Computed values

At the rev-vdW-DF2 level, the reaction Ru(EtCp)(dmpd)* + O* → Ru(cyclo[C(CH2CH3)CCHCHCH])(dmpd)* + OH* on Ru(10-15) (dmpd: 2,4-dimethylpentadienyl) (remark: the barrier may be far too high, as the path may not begin at the reactant's lowest pose) shows a TS C···H distance (bond cleavage) of 1.40 angstrom, a H–O distance in the transition state, forming bond of 1.30 angstrom, a rigid-slab imaginary frequency at the first-order saddle point, given as a positive number of 1500 cm⁻¹, a net charge on the adsorbate at the saddle point (Bader partitioning) of -1.38 e and an E_ZPE(TS) − E_ZPE(IS) of -0.26 eV.

According to rev-vdW-DF2, *CHC → *C2 + *H over Cu(111) has a TS C···H distance (bond cleavage) of 1.54 angstrom, a rigid-slab imaginary frequency at the first-order saddle point, given as a positive number of 1002 cm⁻¹, a net charge on the adsorbate at the saddle point (Bader partitioning) of -0.93 e and an E_ZPE(TS) − E_ZPE(IS) of -0.16 eV.

According to rev-vdW-DF2, CH3C(C)NC* → CH2C(C)NC* + H* on Co/Si-terminated CoSi(100) has a TS C···H distance (bond cleavage) of 1.56 angstrom, a rigid-slab imaginary frequency at the first-order saddle point, given as a positive number of 768 cm⁻¹, a net charge on the adsorbate at the saddle point (Bader partitioning) of -1.92 e and an E_ZPE(TS) − E_ZPE(IS) of -0.14 eV.

According to rev-vdW-DF2, the reaction MoCp(CO)2(NO)* → Mo(cyclo[CCHCHCHCH])(CO)2(NO)* + H* on Mo(110) precovered with 1.7 (Cp) per nm² (slab cell with a surface area of 1.75 nm²) (remark: the barrier may be too high, as the path starts above the reactants' lowest state) has a TS C···H distance (bond cleavage) of 1.57 angstrom, a rigid-slab imaginary frequency at the first-order saddle point, given as a positive number of 856 cm⁻¹, a net charge on the adsorbate at the saddle point (Bader partitioning) of -3.20 e and an E_ZPE(TS) − E_ZPE(IS) of -0.17 eV.